BF + H3Si–SiH2Cl insertion reaction by CCSD(T) (Psi4, basis: cc-pV(T+d)Z) => energy barrier of the insertion reaction 94.76 kJ/mol
O on Au–Pd–Au(111) by the mean of r²SCAN and BEEF-vdW => adsorption energy of oxygen at a coverage of 1/4 ML -0.05 eV, perpendicular stretch frequency ν_⊥ of O adatoms at 1/4 ML 366 cm^-1, energy of surface–subsurface layer interchange in the presence of chemisorbed O -0.32 eV per atom